1. tetragonal NbSbP₂O₁₀ in No. 99: AM05 (remark: doubtful: it includes the strain energy of another functional's geometry) energy of mixing ΔE_mix (reference states: NbPO₅ and SbPO₅, both in space group P4/nmm) 3.559 meV atom⁻¹